{"formula": "monoclinic HfO2", "sg": "P21/c", "case": "Sr on Hf's site next to Ta on Hf's site, charge -1, atom: Sr with 7 O at 2.28 to 2.46 Å, part of the defect", "xc": "PBEsol ΔSCF on r2SCAN geometries", "remark": "such values missed their lab check, which had only other elements", "Sr 3d core-level shift with respect to Sr_Hf in the -2 charge state [eV]": 0.31}